When Na2WO4 (Fd-3m) is calculated with rev-vdW-DF2, the formation energy is -2.28 eV per atom. When Na2WO4 (Fd-3m) is measured, the formation enthalpy is -2.2903 eV/atom (cubic, 298 K).
When BiCdO2Cl (P21/m) is calculated with rVV10, the formation energy is -1.36 eV per atom.
We ran BEEF-vdW on LuNiC₂ (Amm2, No. 38) and found that its formation energy is -0.27 eV per atom.
We ran HSE06 hybrid DFT on rock-salt BaO (Fm-3m) and found that its formation energy is -2.56 eV per atom. In experiments on BaO (Fm-3m), the formation enthalpy is -554 kJ/mol (298 K).
We ran r2SCAN meta-GGA on Cs₂In₂(Te₄O₁₀)(TeO₃)₂ (P1̄, No. 2) and found that its formation energy is -1.40 eV per atom.
We ran rVV10 on CoP2 (P21/c) and found that its formation energy is -0.48 eV per atom.
When Ba6SbB3S12 (P21/c) is calculated with revPBE+D3, the formation energy is -1.51 eV per atom.
We ran RPBE on RbTi₂(PO₄)₃ (R3̄c, No. 167) and found that its formation energy is -2.39 eV per atom.